When In3AsSb2 (space group P3m1) is calculated with DFT-PBE, the density is 5.366 g/cm³, the mean distance to the nearest neighbour is 2.774 Å, the lattice constant a is 4.590 Å, the lattice constant c is 11.24 Å and the mean distance from the In site to its 4 nearest neighbours is 2.812 Å.

Experimentally, LiGaSe2 (Pna21) has a density of 4.24 g/cm³ (single crystal, calculated from X-ray cell). When LGSe (space group R3m) is calculated with DFT-PBEsol, the density is 4.253 g/cm³, the mean distance to the nearest neighbour is 2.373 Å, the lattice constant a is 3.985 Å, the lattice constant c is 19.98 Å and the mean distance from the Se site to its 4 nearest neighbours is 2.466 Å.

We ran DFT-PBEsol on In₂GaSb₃ (space group Imm2) and found that its density is 5.655 g/cm³, its mean distance to the nearest neighbour is 2.709 Å, its lattice constant a is 4.514 Å, its lattice constant b is 13.54 Å, its lattice constant c is 6.387 Å and its mean distance from the Sb site to its 4 nearest neighbours is 2.766 Å.

We ran DFT-PBE on CuAu-ordered GaAlAs₂ and found that its density is 4.325 g/cm³, its mean distance to the nearest neighbour is 2.484 Å, its lattice constant a is 4.063 Å, its lattice constant c is 5.734 Å and its mean distance from the As site to its 4 nearest neighbours is 2.486 Å.